{"formula": "(100) HfF4 with one additional HfF4 unit", "case": "reaction Hf(HCOO)* + 3 F* → HfF3(HCOO)(g) at the added Hf atom (originally bonded to 6 F), 1.52 nm² surface cell", "xc": "RPBE//r²SCAN+rVV10", "remark": "not checked against measurements", "etch product desorption energy [eV]": -0.04}
{"formula": "a-Al2O3 surface, F surface density 7.2 nm⁻²", "case": "reaction Al(Me2amd)* + 2 F* → Al vacancy + AlF2(Me2amd)(g) (Me2amd = N,N'-dimethylacetamidinate) at a top Al atom (originally bonded to 2 O and 2 F), 1.11 nm² surface cell", "xc": "ωB97M-V//r²SCAN+rVV10", "remark": "not checked against measurements; one patch of a glass that a learned potential made; the surface is metastable, as it has a lower form", "etch product desorption energy [eV]": 3.08}
{"formula": "α-AlF3(01-12) with one added AlF3 unit", "case": "reaction Al(TMEDA)* + 3 F* → AlF3(TMEDA)(g) (TMEDA = tetramethylethylenediamine) at the added Al atom (originally bonded to 5 F), 1.92 nm² cell", "xc": "HSE06-D3(BJ)//r²SCAN+rVV10", "remark": "not checked against measurements", "etch product desorption energy [eV]": 3.71}
{"formula": "a-ZrF4", "case": "reaction ZrCl3* + F* → Zr vacancy + ZrFCl3(g) at a top Zr atom (originally bonded to 6 F), 1.39 nm² surface cell", "xc": "RPBE//r²SCAN+rVV10", "remark": "not checked against measurements; a state may be metastable; one site of one small amorphous model", "etch product desorption energy [eV]": -0.09}
{"formula": "ScF3(100) (5-fold-coordinated site)", "case": "reaction Sc(NMe2)2* + F* → Sc vacancy + ScF(NMe2)2(g) at a top Sc atom (originally bonded to 5 F), 1.62 nm² surface cell", "xc": "r²SCAN+rVV10", "remark": "not checked against measurements; a state may be metastable; the vacancy's form may be peculiar to r2SCAN+rVV10", "etch product desorption energy [eV]": 5.39}
{"formula": "a-HfO2 surface, F surface density 6.7 nm⁻²", "case": "reaction Hf(CO)* + 4 F* → Hf vacancy + HfF4(CO)(g) at a top Hf atom (originally bonded to 5 F and 1 O), 1.19 nm² surface cell", "xc": "ωB97M-V//r²SCAN+rVV10", "remark": "not checked against measurements; a state may be metastable; one patch of a glass that a learned potential made; the surface is metastable, as it has a lower form", "etch product desorption energy [eV]": 4.52}
{"formula": "a-AlOF", "case": "reaction AlH2* + F* → Al vacancy + AlH2F(g) at a top Al atom (originally bonded to 4 F and 2 O), on a reconstructed surface, cell area 1.39 nm²", "xc": "r²SCAN+rVV10", "remark": "not checked against measurements; a state may be metastable; one site of one small amorphous model", "etch product desorption energy [eV]": 4.79}
{"formula": "(010) facet of YF3", "case": "reaction Y(NH3)* + 3 F* → Y vacancy + YF3(NH3)(g) at a top Y atom (originally bonded to 8 F), 1.66 nm² surface cell", "xc": "HSE06-D3(BJ)//r²SCAN+rVV10", "remark": "not checked against measurements", "etch product desorption energy [eV]": 5.73}
{"formula": "InF3(01-12)", "case": "reaction In(hfac)3* → In vacancy + In(hfac)3(g) at a top In atom (originally bonded to 6 F), 1.17 nm² cell", "xc": "HSE06-D3(BJ)//r²SCAN+rVV10", "remark": "not checked against measurements; a state may be metastable; crowded by its periodic images", "etch product desorption energy [eV]": 1.97}
{"formula": "fluorinated (-111) surface of monoclinic ZrO2 with 18.0 F atoms per nm²", "case": "reaction Zr(C2H5)4* → Zr vacancy + Zr(C2H5)4(g) at a top Zr atom (originally bonded to already come out onto the surface, 6.4 Å from its site, and has 6 F), on a reconstructed surface, cell area 1.33 nm²", "xc": "r²SCAN+rVV10", "remark": "not checked against measurements; includes a rearrangement of the surface; the surface has many rebuilt forms, and lower ones may exist; the surface is metastable, as it has a lower form", "etch product desorption energy [eV]": 2.02}
{"formula": "HfF4(100)", "case": "reaction HfBr4* → Hf vacancy + HfBr4(g) at a top Hf atom (originally bonded to 6 F), 1.52 nm² cell", "xc": "rev-vdW-DF2//r²SCAN+rVV10", "remark": "not checked against measurements; a state may be metastable", "etch product desorption energy [eV]": 1.40}
{"formula": "fluorinated w-ZnO(10-10) (11.9 F/nm²)", "case": "reaction Zn(C2H5)* + F* → Zn vacancy + ZnF(C2H5)(g) at a top Zn atom (originally bonded to 4 F and 1 O), 1.34 nm² surface cell", "xc": "rev-vdW-DF2//r²SCAN+rVV10", "remark": "not checked against measurements; the surface is metastable, as it has a lower form", "etch product desorption energy [eV]": 1.38}
{"formula": "GaF3(01-12) at its fivefold site", "case": "reaction Ga(py)2* + 3 F* → Ga vacancy + GaF3(py)2(g) (py = pyridine) at a top Ga atom (originally bonded to 5 F), 2.01 nm² cell", "xc": "r²SCAN+rVV10", "remark": "not checked against measurements; a state may be metastable", "etch product desorption energy [eV]": 4.02}
{"formula": "(10-14) facet of CoCl2", "case": "reaction Co(CH3CN)* + 2 Cl* → Co vacancy + CoCl2(CH3CN)(g) at a top Co atom (originally bonded to 5 Cl), 1.49 nm² surface cell", "xc": "rev-vdW-DF2//r²SCAN+rVV10", "remark": "not checked against measurements", "etch product desorption energy [eV]": 1.87}
{"formula": "(100) facet of AgCl", "case": "reaction Ag* + Cl* → Ag vacancy + AgCl(g) at a top Ag atom (originally bonded to 4 Cl), 1.81 nm² surface cell", "xc": "rev-vdW-DF2//r²SCAN+rVV10", "remark": "not checked against measurements; the whole slab distorted, so it may not be the real surface", "etch product desorption energy [eV]": 2.40}
{"formula": "(001) facet of CuCl2", "case": "reaction Cu(N2H4)* + 2 Cl* → Cu vacancy + CuCl2(N2H4)(g) at a top Cu atom (originally bonded to 4 Cl), 1.67 nm² surface cell", "xc": "RPBE//r²SCAN+rVV10", "remark": "not checked against measurements; a lower magnetic state may exist; a state may be metastable; its electronic state is in doubt", "etch product desorption energy [eV]": 0.29}